Task: estimate the r²SCAN+rVV10 result for GaIn2BiS6 [#11].
Answer: mass per unit volume 4.99 g/cm³, energy relative to competing phases -3 meV atom⁻¹ and cohesive energy 3.65 eV/atom

Task: estimate the r2SCAN meta-GGA result for Er2CO [#166].
Answer: mass per unit volume 10.29 g/cm³ and energy relative to competing phases 7 meV atom⁻¹

Q: What does r2SCAN meta-GGA give for SnZn2S4 [#121]?
A: The mass per unit volume is 3.98 g/cm³, the energy relative to competing phases is 42 meV atom⁻¹ and the cohesive energy is 3.28 eV/atom.

Task: estimate the r2SCAN meta-GGA result for v_N^× in Ti3ScN4 [#166] (N-rich).
Answer: E_f 3.09 eV

Task: estimate the r²SCAN+rVV10 result for the CdCu2SiTe3Se (221) surface [#8].
Answer: surface energy γ 0.51 J/m^2

Q: What does r2SCAN meta-GGA give for Ag2BeSiS4 [I-42m]?
A: The magnetic moment is 0.00 μB per atom.

Task: estimate the r2SCAN meta-GGA result for the Sn11ZnBa4O16 (100) surface [#6].
Answer: surface energy γ 0.35 J/m^2

Q: What does r2SCAN meta-GGA give for Ca3Bi4 [Cmcm]?
A: The formation energy is -0.75 eV/atom.

Q: What does r2SCAN meta-GGA give for Ni5Lu [#191]?
A: The formation energy is -0.30 eV/atom.

Task: estimate the HSE06 hybrid DFT result for In6TeO12 [#148].
Answer: electron Fermi-surface complexity factor calculated with the HSE06 hybrid functional 1, HSE06 electron effective mass along the lightest direction 0.22 m_0, effective mass m* of electrons along the axis of largest mass from the HSE06 hybrid functional 0.24 m_0, assured Nv*K* for electrons (HSE06) 1, assured m*_DOS,e (HSE06) 0.23 m_0 and minimum vertical separation between the two lowest conduction bands near the CBM (HSE06, up to 5 eV) 3.86 eV

Q: What does r²SCAN, with the LDA for the positron give for TiSrN2 [#129] (vacancy: N1)?
A: The positron lifetime in the defect-free lattice is 165 ps and the share of the positron within 2 Å of the missing N1 is 5 %.

Task: estimate the r2SCAN meta-GGA result for Zr6C5O [C2/m].
Answer: meta-GGA (r2SCAN) adsorption energy for *F -1.761 eV

Q: What does r2SCAN meta-GGA give for GaNbSi [#63]?
A: The ⟨γ⟩_Wulff is 1.81 J/m^2, the fractional area of the dominant set of symmetry-equivalent faces on the Wulff polyhedron is 25 %, the flatness of the Wulff construction is 1.001, the degree of elongation of the equilibrium particle shape is 1.1, the degree of sphericity of the equilibrium crystal habit is 0.96 and the 5 nm particle formation energy is -0.263 eV/atom.

Task: estimate the r2SCAN meta-GGA result for TlZr3C2 [#194].
Answer: atomic volume 16.7 Å³ per atom

Q: What does DFT (PBEsol) give for the (21-30) surface of Zr2AlN [P63/mmc]?
A: The vacuum work function is 3.20 eV.

Task: estimate the HSE06 hybrid DFT result for ZrOS [P213].
Answer: magnetic moment 0.00 μB per atom

Task: estimate the r2SCAN meta-GGA result for MoIn6O12 [#148].
Answer: surface oxygen vacancy formation energy 3.11 eV

Task: estimate the r²SCAN+rVV10 result for PbCaTe2 [#166].
Answer: atomic volume 33.4 Å³ per atom

Q: What does r²SCAN+rVV10 give for Al2Ag2TeSe3 [#5]?
A: The K0 is 58 GPa.

Q: What does r2SCAN meta-GGA give for the (11-20) surface of MnCo5Al4 [R-3m]?
A: The surface energy γ is 2.36 J/m^2.

Task: estimate the the Bethe-Salpeter equation (on r²SCAN's bands) result for BiGa32Al15O72 [P3] (gap: HSE06).
Answer: Eb^BSE (lowest singlet exciton) 0.353 eV and ΔEST 46.3 meV

Task: estimate the HSE06 hybrid DFT result for Sn2ZnCdAs4 [#82].
Answer: calculated VBM–CBM gap 0.45 eV

Task: estimate the r²SCAN+rVV10 result for BiRhTe [P213].
Answer: mass per unit volume 10.45 g/cm³, energy relative to competing phases -80 meV atom⁻¹ and cohesive energy 4.06 eV/atom
In experiments on BiRhTe (pyrite type), the density is 10.61 g/cm³ (298 K, X-ray density).

Q: What does r2SCAN meta-GGA give for the Zn8TiSi7Sb16 (001) surface [#82]?
A: The surface energy γ is 0.68 J/m^2.